## HfO2 (Pca21), Sr on Hf's site next to Sr on Hf's site, charge 0, spin 1, about C1 symmetry, nucleus: Sr with 8 O at 2.31 to 3.09 Å, part of the defect, 3.35 Å from the atom with the most spin
HSE06 results
remark: the electron may be partly the host's own; the isotropic part lacks core polarization
isotropic ⁸⁷Sr hyperfine coupling a: 0.04 MHz
axial ⁸⁷Sr hyperfine coupling b (A∥ = a + 2b): -0.03 MHz

## tetragonal SrTiO₃, complex of Ti-site Mg and a vacant O site, charge +1, spin 1/2, on the O site with 4 Sr and 2 Ti at a mean 2.49 Å, about C1 symmetry, nucleus: Sr with 11 O at 2.60 to 2.84 Å, 2.6 Å from the atom with the most spin
HSE06 results
remark: this charge is never the stable one; some of the distortion may be the host's own; the isotropic part lacks core polarization
isotropic ⁸⁷Sr hyperfine coupling a: 5.80 MHz
axial ⁸⁷Sr hyperfine coupling b (A∥ = a + 2b): -0.37 MHz

## m-ZrO₂, complex of O-site C and Zr-site Sr, charge -1, spin 1/2, on the O site with 3 Zr at a mean 2.09 Å, about C1 symmetry, nucleus: Sr with 6 O at 2.29 to 2.50 Å, part of the defect, 2.9 Å from the atom with the most spin
PBEsol on HSE06 geometries results
remark: the isotropic part lacks core polarization
isotropic ⁸⁷Sr hyperfine coupling a: 1.24 MHz
axial ⁸⁷Sr hyperfine coupling b (A∥ = a + 2b): -0.24 MHz

## hexagonal La₂O₃, complex of La-site Hf and La-site Sr, charge +1, spin 1/2, about C1 symmetry, nucleus: Sr with 6 O at 2.41 to 2.76 Å, part of the defect, 5.46 Å from the atom with the most spin
DD-PBE0 on HSE06 geometries results
remark: a lower, rearranged state exists; the isotropic part lacks core polarization
isotropic ⁸⁷Sr hyperfine coupling a: 0.13 MHz
axial ⁸⁷Sr hyperfine coupling b (A∥ = a + 2b): -0.03 MHz